Calculated properties

| Compound | Space group | Case | Functional | Result |
|---|---|---|---|---|
| orthorhombic InPd₄NiSn₂ | Amm2, No. 38 | - | MACE-MPA-0 (machine-learned potential) | lowest ω_opt(Γ) (< 0 if imaginary) 46.49 cm^-1 |
| tetragonal ordered Ta₀.₅Nb₀.₅W₃ | P4/mmm, No. 123 | - | PET-MAD-S 1.6 (machine-learned potential) | ΔHf -0.05 eV atom⁻¹ |
| MnAl | P4/mmm | - | DFT-PBEsol | atomic volume 12.8 Å3/atom |
| rhombohedral Ca₂Ni₃As | R3̄m, No. 166 | sheared by +2.4% between the [0001] and [112̄0] axes | DFT-r2SCAN | electronic DOS in a window of about ±0.2 eV centered on the Fermi energy 0.539 states/eV per atom; energy relative to the unstrained structure 0.964 meV atom⁻¹; shear stress σs 0.793 GPa |
| monoclinic C₂H₆S₆ | P2₁/c, No. 14 | - | r²SCAN+D3(BJ) | hole eff. mass (directional harmonic avg.) 2.956 m0 |
| ScAuSnS3 | Cmcm | - | DFT-r2SCAN | hole eff. mass (directional harmonic avg.) 0.359 m0 |
| monoclinic ordered TiP₀.₂₅As₀.₂₅Sb₀.₅ | P2/m, No. 10 | - | DFT-r2SCAN | density 5.948 g/cm³; mean NN distance 2.550 angstrom; unit-cell edge length a 6.437 angstrom; b 3.685 angstrom; c-axis length 6.715 angstrom; lattice angle β of the conventional cell 108.5 degrees |
| tetragonal MoNi₅Si₆ | P4mm, No. 99 | - | DFT-r2SCAN | ΔHf -0.36 eV atom⁻¹ |
| tetragonal YScGa₆ | P4/mmm, No. 123 | - | DFT-PBEsol | electronic DOS in a window of about ±0.2 eV centered on the Fermi energy 0.395 states/eV per atom |
| monoclinic TiTaO₄ | P2/c, No. 13 | - | HISS | largest local magnetic moment (spin contribution) 0.786 μ_B |
| cubic RhBiSe | P2₁3, No. 198 | external pressure of 3 GPa | DFT-HSE06 | E_onset (α = 10 μm⁻¹) 1.462 eV; reflectance at 589 nm 50.06 %; real part of the complex refractive index at 589 nm 4.696; imaginary part of the refractive index at 589 nm 2.274; real part of the complex refractive index at 193 nm 1.270; imaginary part of the refractive index at 193 nm 2.161 |
| tetragonal CaVMnP₂ | I4̄m2, No. 119 | - | PBEsol+DMFT | computed bandgap 0.00 eV |